[r2SCAN-D4//ωB97X-D3(BJ)] formation of the CHF2⁺/Br⁻ ion pair in electron collisions with free CHF2Br molecules (remark: not checked against measurements): reaction threshold energy from thermochemistry at 0 K = 8.39 eV
[B2GP-PLYP-D3(BJ)//ωB97X-D3(BJ)] gas-phase dissociative ionization e⁻ + Al(iPr)3 → Al(iPr)2⁺ + iPr + 2 e⁻ (remark: not checked against measurements): reaction threshold energy from thermochemistry at 0 K = 8.85 eV
[PBE0-D3(BJ)//ωB97X-D3(BJ)] gas-phase electron-impact dissociative ionization WF3Cl3 + e⁻ → F⁺ + WF2Cl3 + 2e⁻ (remark: not checked against measurements): reaction threshold energy from thermochemistry at 0 K = 21.46 eV
[B2GP-PLYP-D3(BJ)//ωB97X-D3(BJ)] O-atom loss on electron ionization of gaseous ZrOBr2 (products: ZrBr2⁺ + O + 2 e⁻) (remark: not checked against measurements): reaction threshold energy from thermochemistry at 0 K = 14.83 eV
[B2GP-PLYP-D3(BJ)//ωB97X-D3(BJ)] gas-phase dissociative electron attachment e⁻ + Zr(MeCp)Me(OMe) → ZrMe(OMe) + MeCp⁻ (remark: not checked against measurements; a ground state's spin is unsure): reaction threshold energy from thermochemistry at 0 K = 3.17 eV
[ωB97M-V//ωB97X-D3(BJ)] dissociative electron attachment to gas-phase RhOI yielding I⁻ and RhO (remark: not checked against measurements): reaction threshold energy from thermochemistry at 0 K = -0.81 eV
[r2SCAN-D4//ωB97X-D3(BJ)] dissociative attachment process e + SnCl3(OSiH3) → Cl + SnCl2(OSiH3)⁻ in the gas phase (remark: not checked against measurements): reaction threshold energy from thermochemistry at 0 K = -0.44 eV
[B2GP-PLYP-D3(BJ)//ωB97X-D3(BJ)] the gas-phase dissociative ionization e⁻ + Hdmamp → CH2NMe2 + (CH3)2COH⁺ + 2 e⁻, parent molecule: 1-dimethylamino-2-methyl-2-propanol (remark: this method's mean absolute error is over its lab check's limit): reaction threshold energy from thermochemistry at 0 K = 9.24 eV
[r2SCAN-D4//ωB97X-D3(BJ)] gas-phase ion-pair formation e⁻ + AlCl2(NMe2) → AlCl2⁻ + NMe2⁺ + e⁻ (remark: not checked against measurements; a ground state's spin is unsure; the ion is taken intact, though it has a lower isomer): reaction threshold energy from thermochemistry at 0 K = 10.21 eV
[ωB97M-V//ωB97X-D3(BJ)] CF3⁺ + OH⁻ channel in the electron-impact ion-pair dissociation of gas-phase CF3OH, parent molecule: trifluoromethanol (remark: not checked against measurements): reaction threshold energy from thermochemistry at 0 K = 12.11 eV
[CCSD(T)//ωB97X-D3(BJ)] formation of the Mo(O)H⁺/O⁻ ion pair in electron collisions with free MoO2H molecules (remark: not checked against measurements; some of this molecule's thresholds have a large triples correction): reaction threshold energy from thermochemistry at 0 K = 13.01 eV
[PBE0-D3(BJ)//ωB97X-D3(BJ)] gas-phase ion-pair formation e⁻ + AlH(iPr) → Al(iPr)⁺ + H⁻ + e⁻ (remark: not checked against measurements): reaction threshold energy from thermochemistry at 0 K = 8.52 eV
[PBE0-D3(BJ)//ωB97X-D3(BJ)] gas-phase dissociative ionization e⁻ + AlMe2(NH3) → AlMe2 + NH3⁺ + 2 e⁻ (remark: not checked against measurements): reaction threshold energy from thermochemistry at 0 K = 10.87 eV
[CCSD(T)//ωB97X-D3(BJ)] the gas-phase ion-pair formation e⁻ + MgI(OH) → Mg(OH)⁺ + I⁻ + e⁻ (remark: not checked against measurements): reaction threshold energy from thermochemistry at 0 K = 7.87 eV
[PBE0-D3(BJ)//ωB97X-D3(BJ)] gas-phase dissociative electron attachment e⁻ + AlCl2(StBu) → AlCl(StBu) + Cl⁻ (remark: not checked against measurements): reaction threshold energy from thermochemistry at 0 K = 1.33 eV
[B2GP-PLYP-D3(BJ)//ωB97X-D3(BJ)] appearance of Os⁺ from gas-phase OsF under electron impact (co-products: F + 2 e⁻) (remark: not checked against measurements; includes a large, rough spin-orbit shift): reaction threshold energy from thermochemistry at 0 K = 12.72 eV
[PBE0-D3(BJ)//ωB97X-D3(BJ)] gas-phase dissociative electron attachment e⁻ + HfCpF → HfCp⁻ + F (remark: not checked against measurements): reaction threshold energy from thermochemistry at 0 K = 6.33 eV
[r2SCAN-D4//ωB97X-D3(BJ)] gas-phase dissociative electron attachment e⁻ + ZnMe(SMe) → ZnMe⁻ + SMe (remark: not checked against measurements): reaction threshold energy from thermochemistry at 0 K = 2.57 eV
[B2GP-PLYP-D3(BJ)//ωB97X-D3(BJ)] gas-phase dissociative electron attachment e⁻ + SiH3(StBu) → SiH2(StBu) + H⁻ (remark: not checked against measurements): reaction threshold energy from thermochemistry at 0 K = 3.18 eV
[r2SCAN-D4//ωB97X-D3(BJ)] dissociative electron attachment to gas-phase C2H5I yielding H⁻ and CH2ICH2, parent molecule: iodoethane (remark: not checked against measurements): reaction threshold energy from thermochemistry at 0 K = 3.13 eV
[B2GP-PLYP-D3(BJ)//ωB97X-D3(BJ)] gas-phase electron-impact dissociative ionization InH(OH2) + e⁻ → H⁺ + In(OH2) + 2e⁻ (remark: not checked against measurements): reaction threshold energy from thermochemistry at 0 K = 16.08 eV
[r2SCAN-D4//ωB97X-D3(BJ)] gas-phase ion-pair formation e⁻ + GeMe2(iPr) → GeMe2⁻ + iPr⁺ + e⁻ (remark: not checked against measurements): reaction threshold energy from thermochemistry at 0 K = 8.45 eV
[r2SCAN-D4//ωB97X-D3(BJ)] gas-phase ion-pair formation e⁻ + HfCl4(PMe3) → HfCl4⁻ + PMe3⁺ + e⁻ (remark: not checked against measurements): reaction threshold energy from thermochemistry at 0 K = 7.43 eV
[ωB97M-V//ωB97X-D3(BJ)] gas-phase dissociative ionization e⁻ + GaBr3(NCMe) → GaBr2(NCMe) + Br⁺ + 2 e⁻, NCMe: acetonitrile (remark: not checked against measurements): reaction threshold energy from thermochemistry at 0 K = 15.39 eV